[MACE-MPA-0 (machine-learned potential)] tetragonal Co3Ni2Si10 (I4/mmm, no. 139), -2.4% biaxial strain in the (110) plane, other dimensions held: energy relative to the unstrained cell = 21.12 meV/atom, mean in-plane stress, positive in tension = -11.45 GPa
[MACE-MPA-0 (machine-learned potential)] pyrophanite (manganese(II) titanate) (R-3, no. 148), -1% uniaxial strain along [0001]: energy relative to the unstrained cell = 0.740 meV/atom, uniaxial stress, positive in tension = -2.075 GPa
[PET-OMAD-S (machine-learned potential)] trigonal CGa2S (P3m1, no. 156), +3% biaxial strain in the (0001) plane: energy relative to the unstrained cell = 21.23 meV/atom, mean in-plane stress, positive in tension = 6.708 GPa
[MACE-MPA-0 (machine-learned potential)] orthorhombic PtSn4 (Ccce, no. 68), +2% biaxial strain in the (001) plane, other dimensions held: energy relative to the unstrained cell = 7.814 meV/atom, mean in-plane stress, positive in tension = 2.405 GPa
[PET-OMat-S (machine-learned potential)] Co2Ni2SiGe (Pm), +1.5% uniaxial strain along [001]: energy relative to the unstrained cell = 1.584 meV/atom, uniaxial stress, positive in tension = 2.890 GPa
[PBE+D3(BJ)] monoclinic NbOI2 (niobium oxide diiodide) (C2, no. 5), -1% uniaxial strain along [001]: energy relative to the unstrained cell = 0.741 meV/atom, uniaxial stress, positive in tension = -0.888 GPa
[PBEsol] corundum-type indium(III) oxide (R-3c, no. 167), +1.5% uniaxial strain along [0001]: energy relative to the unstrained cell = 1.259 meV/atom, uniaxial stress, positive in tension = 2.274 GPa
[PET-MAD-S 1.6 (machine-learned potential)] Ta5TiC6 (Cmmm), +1.5% uniaxial strain along [100]: energy relative to the unstrained cell = 4.299 meV/atom, uniaxial stress, positive in tension = 8.166 GPa
[SevenNet-0 (machine-learned potential)] hexagonal Co3Ge2SiTi3 (P-6, no. 174), +2% biaxial strain in the (0001) plane: energy relative to the unstrained cell = 4.463 meV/atom, mean in-plane stress, positive in tension = 2.463 GPa
[vdW-DF] anatase hafnia, -1% biaxial strain in the (001) plane: energy relative to the unstrained cell = 2.003 meV/atom, mean in-plane stress, positive in tension = -2.542 GPa
[LDA] ZnO (P4/mmm), -2% biaxial strain in the (001) plane: energy relative to the unstrained cell = 21.46 meV/atom, mean in-plane stress, positive in tension = -13.63 GPa
[LDA] tetragonal MgO2Zn (P-4m2, no. 115), +0.5% biaxial strain in the (001) plane: energy relative to the unstrained cell = 0.166 meV/atom, mean in-plane stress, positive in tension = 0.444 GPa
[Stillinger-Weber (force field)] rhombohedral HgSeTeZn (R3m, no. 160), -4.5% biaxial strain in the (10-10) plane: energy relative to the unstrained cell = 31.89 meV/atom, mean in-plane stress, positive in tension = -4.295 GPa
[PET-OMAD-S (machine-learned potential)] rhombohedral Au2InSb2Sn (R3m, no. 160), +1.5% uniaxial strain along [0001], other dimensions held: energy relative to the unstrained cell = 1.578 meV/atom, uniaxial stress, positive in tension = 0.943 GPa
[PBE] trigonal tellurium, -1% biaxial strain in the (0001) plane: energy relative to the unstrained cell = 0.596 meV/atom, mean in-plane stress, positive in tension = -0.255 GPa
[Stillinger-Weber (force field)] rhombohedral Cd2SeTe (R3m, no. 160), +3% biaxial strain in the (0001) plane: energy relative to the unstrained cell = 15.40 meV/atom, mean in-plane stress, positive in tension = 2.616 GPa
[PBE] orthorhombic Al2HfO6Sr (Imm2, no. 44), +1% biaxial strain in the (100) plane: energy relative to the unstrained cell = 2.254 meV/atom, mean in-plane stress, positive in tension = 3.643 GPa
[r²SCAN] SrZrO3 (Pnma), -2% uniaxial strain along [010]: energy relative to the unstrained cell = 4.545 meV/atom, uniaxial stress, positive in tension = -5.127 GPa
[PET-OMAD-S (machine-learned potential)] MgPbO2 (P4/nmm), +0.8% uniaxial strain along [001]: energy relative to the unstrained cell = 0.113 meV/atom, uniaxial stress, positive in tension = 0.212 GPa
[PET-OMat-S (machine-learned potential)] B20 nickel monosilicide, +2.4% uniaxial strain along [001]: energy relative to the unstrained cell = 1.442 meV/atom, uniaxial stress, positive in tension = 1.625 GPa
[PET-OMat-S (machine-learned potential)] LiTl2Bi3Se6 (C2/m), -1.5% biaxial strain in the (010) plane: energy relative to the unstrained cell = 2.631 meV/atom, mean in-plane stress, positive in tension = -1.002 GPa
[PBEsol] trigonal Ga2InN4Sc (P3m1, no. 156), +1% uniaxial strain along [0001], other dimensions held: energy relative to the unstrained cell = 1.103 meV/atom, uniaxial stress, positive in tension = 2.738 GPa
[PBEsol] monoclinic Se4SiSn (C2, no. 5), +1% biaxial strain in the (001) plane: energy relative to the unstrained cell = 0.798 meV/atom, mean in-plane stress, positive in tension = 0.439 GPa
[PET-MAD-S 1.6+D3(BJ) (machine-learned potential)] chalcopyrite cadmium germanium phosphide, +0.75% uniaxial strain along [100]: energy relative to the unstrained cell = 0.230 meV/atom, uniaxial stress, positive in tension = 0.472 GPa
[LDA] trigonal AsIn3P2 (P3m1, no. 156), +2% biaxial strain in the (0001) plane: energy relative to the unstrained cell = 8.245 meV/atom, mean in-plane stress, positive in tension = 2.665 GPa
[rigid-ion Morse (force field)] Ba2SnTiO6 (Fm-3m), +1% biaxial strain in the (001) plane: energy relative to the unstrained cell = 1.956 meV/atom, mean in-plane stress, positive in tension = 2.301 GPa
[r²SCAN] tetragonal Al2LaO6Y (I-42m, no. 121), -4.5% uniaxial strain along [001], other dimensions held: energy relative to the unstrained cell = 29.28 meV/atom, uniaxial stress, positive in tension = -21.04 GPa
[PBE] monoclinic Ge2SeSn2Te3 (Cm, no. 8), -0.75% uniaxial strain along [001]: energy relative to the unstrained cell = 0.194 meV/atom, uniaxial stress, positive in tension = -0.230 GPa
[MACE-MPA-0 (machine-learned potential)] rutile stannic oxide (P4_2/mnm, no. 136), -3% uniaxial strain along [001]: energy relative to the unstrained cell = 9.776 meV/atom, uniaxial stress, positive in tension = -8.412 GPa
[PET-OMat-S (machine-learned potential)] orthorhombic Fe2Ni5Pt (Pmm2, no. 25), +3% uniaxial strain along [001]: energy relative to the unstrained cell = 5.056 meV/atom, uniaxial stress, positive in tension = 4.734 GPa
[EAM (force field)] monoclinic Cu5Ni (C2/m, no. 12), -1.5% biaxial strain in the (001) plane: energy relative to the unstrained cell = 5.077 meV/atom, mean in-plane stress, positive in tension = -4.821 GPa
[PBE] monoclinic O4SiSn (C2, no. 5), +1.2% biaxial strain in the (010) plane: energy relative to the unstrained cell = 0.754 meV/atom, mean in-plane stress, positive in tension = 0.799 GPa